Calculations on ordered GaP0.75Sb0.25 [#121] with HSE yield a calculated band-gap energy of 1.6 eV.
With GGA-PBEsol, we obtain for ordered Hf0.5Zr0.5N [#187] (remark: without LO-TO splitting) a highest phonon wavenumber at q = 0 (without LO–TO splitting) of 656 cm⁻¹.
Calculations on a neutral Zn vacancy (VZn) in ordered Hf0.5Zr0.5Zn2 [#216] (24-atom cell) with HSE yield a DOS near EF (about ±0.4 eV) of 0.787 states/eV per atom.
With EV93, we obtain for a Pt-on-Nb substitution (PtNb) in rock-salt niobium carbide [#225] (1 in 27) a DOS near EF (about ±0.4 eV) of 0.391 states/eV per atom.
With GGA-PBEsol, we obtain for neutral antisite Ni on the Ti sublattice (NiTi) in Ti6Ni7Al16 [#225] (29-atom cell, from the pure elements) an energy of formation of 0.8 eV.
With mBEEF, we obtain for a Sb-on-S substitution (SbS) (site 5 of 5) in Mg3Zn5S5Te3 [#156] (1 in 15) (remark: doubtful: the moment doesn't fit the electron count, so bands are partly filled on this k-mesh) a total magnetic moment per cell of 0.750 μB and a maximum atom-resolved spin moment of 0.161 μB.
With vdW-DF3-opt1, we obtain for a neutral Ga vacancy (VGa) in GaGeSe [#166] (24-atom cell, from the pure elements) (remark: doubtful: it includes the strain energy of another functional's geometry) an energy of formation of 2.5 eV.
With MACE-MPA-0 (machine-learned potential), we obtain for neutral antisite Mn on the In sublattice (MnIn) in MnCu4In [#186] (36-atom cell, from the pure elements) an energy of formation of 0.8 eV.
With HSE, we obtain for the (110) face of BaI2O6 [#15] (12.3 Å film) a ⟨dNN⟩ of 1.897 Å, a z_max − z_min of the slab's atomic positions of 11.85 Å and a shortest interatomic distance of 1.784 Å.
Calculations on a neutral native Cs interstitial (Cs_i) in Cs2TiSb2 [#72] (30-atom cell, from the pure elements) with TM (remark: doubtful: it includes the strain energy of another functional's geometry) yield an energy of formation of -0.1 eV.
With HSE, we obtain for Hf2Zr3Rh3 [#71] a DOS near EF (about ±0.2 eV) of 0.674 states/eV per atom.
With r²SCAN, we obtain for a Ge-on-S substitution (GeS) in chalcopyrite copper aluminum disulfide [#122] (1 in 16) a calculated maximum gap around the Fermi energy of 1.218 eV and a calculated energy gap between occupied and unoccupied states of 0.000 eV. Experimentally, undoped CuAlS2 (chalcopyrite, I-42d) has a band gap of 3.6 eV.
Calculations on Rb2GeBr2I2 [#139] with PET-OMat-S+D3(BJ) (machine-learned potential) yield a modulus of rigidity (Hill average) of 6.39 GPa, an E_Hill of 17.00 GPa, an elastic stiffness coefficient c11 of 40.39 GPa, an elastic stiffness coefficient c12 of 7.22 GPa, an elastic stiffness coefficient c13 of 6.27 GPa and an elastic stiffness coefficient c33 of 30.64 GPa.
With LDA, we obtain for Rb2CaZn2Se2S2 [Cm] a ΔEf of -1.3 eV per atom.
With HSE, we obtain for a neutral Au vacancy (VAu) in Fe2RhAu [#123] (32-atom cell) a DOS near EF (about ±0.4 eV) of 0.413 states/eV per atom, a degree of spin polarisation around EF of -53.64 %, a total magnetic moment per cell of 59.88 μB and a maximum atom-resolved spin moment of 3.479 μB.
Calculations on Zr2TiSi2 [#127] with HSE yield a DOS near EF (about ±0.4 eV) of 0.656 states/eV per atom.